Formula  Space group  Case  Functional  Remark  Electronic density of states near the Fermi level (within about 0.2 eV) [states/eV per atom]
(100)-oriented Y2Al3Si2 surface  C2/m  slab thickness = 5.0 Å  DFT-PBEsol  doubtful  0.425